Computed values

Within HSE06 ΔSCF on r2SCAN+rVV10 geometries, a C atom (in a molecule with no bond to the surface; bonded to N and 2 C; C-N 1.36 Å, C-C 1.39 to 1.41 Å) of intact adsorbed benzotriazole on amorphous SiO2 with 4.1 OH per nm² (coverage 0.69 per nm²) (remark: its lab check passed, but had no case like this; one small patch, and a learned potential made the glass; the surface is metastable, as it has a lower form) is found to have a core-level C 1s binding energy (from the vacuum level of the adsorbate-free surface, calibrated to one measured line) of 291.62 eV.
Substitutional antimony paired with carbon at an interstitial site (Sb_{Si}–C_{i}) in diamond cubic Si [Fd-3m, no. 227] (charge +2, spin 1/2, about Cs symmetry, nucleus: C with 3 Si at 1.77 to 1.85 Å, part of the defect and with the most spin) was studied in DD-PBE0 on HSE06 geometries, where its isotropic ¹³C hyperfine coupling a equals 34.2 MHz, its axial ¹³C hyperfine coupling b (A∥ = a + 2b) equals 36.0 MHz and its net spin on the atom (in its Voronoi cell) equals 0.397 electrons.
An O atom (neighbours Zn at 2.00 Å (which has 4 O), Ga at 2.00 Å (5 O), In at 2.12 Å (6 O), Zn at 2.22 Å (4 O)) in amorphous InGaZnO4 generated with a cooling rate of 270 K/ps (defect-free cell from quench 4, reconstructed into a lower-energy geometry, 1 eV spectral smearing, energy scale anchored to the experimental peak of ZnO) was studied in LAK with a full core hole on r2SCAN geometries (remark: not checked against measurements; a learned potential made the glass), where its peak cross-section of the O K-edge absorption (1st of 3 peaks) equals 1.00 Mb, its peak cross-section of the O K-edge absorption (2nd of 3 peaks) equals 0.82 Mb and its peak cross-section of the O K-edge absorption (3rd of 3 peaks) equals 0.84 Mb.
TaCp(CO)4 adsorbed on Si-terminated TaSi2(10-12) was studied in detailed balance with unit sticking on r2SCAN+rVV10//rev-vdW-DF2 (remark: the same calculation in rev-vdW-DF2 missed its lab check on binding energies; the surface itself rearranges), where its log10 of the desorption rate constant in s⁻¹ (200 °C) equals 5.4, its log10 of the desorption rate constant in s⁻¹ (300 °C) equals 7.9 and its log10 of the desorption rate constant in s⁻¹ (400 °C) equals 9.6.
Within RPBE//rev-vdW-DF2, the reaction Mo(CH2CHCH2)Cp(CO)2* + O* → MoCp(CO)2* + CH2CH(CH2)O* on Mo(110) (remark: this method puts whole depositions too far uphill) is found to have a reaction energy (each species adsorbed separately) of 0.46 eV.
Within PW6B95-D3(BJ)//ωB97X-D3(BJ), the product-side complex on the gas-phase ligand-exchange pathway from MoF6 + Al(CH3)2Cl to MoClF5 + Al(CH3)2F (S = 0) (remark: not checked against measurements) is found to have an enthalpy at 298 K relative to the separated reactants of -65.1 kJ/mol.
Within RPBE//rev-vdW-DF2, the reaction TiCl4* + Si* → TiCl3* + SiCl* on Si/Ti-terminated C54-TiSi2(131) (axes a < b < c) (remark: this method puts whole depositions too far uphill) is found to have a reaction energy (each species adsorbed separately) of -0.54 eV.
Within RPBE//rev-vdW-DF2, the reaction cyclo[CH(O)CHCHCHCHCH]* + O* → cyclo[CCH(O)CHCHCHCH]* + OH* on Ru(10-11) (remark: not checked against measurements) is found to have a reaction energy (each species adsorbed separately) of 0.69 eV.